Simulation summary

Q: What does r²SCAN+rVV10 give for the reaction As-As + HCl → As-Cl + H-As of one molecule with one As-As bond in amorphous As2Se3 (at one 2.52 Å bond picked as typical, with the attacked As bonded to 2 Se and 1 As, and the leaving As to 2 Se and 1 As at angles of 93° and 106° to the bond, before the molecule comes) (remark: a learned potential made the glass)?
A: The Bader charge of the attacked As is 0.33 e and the Bader charge of the leaving As is 0.30 e.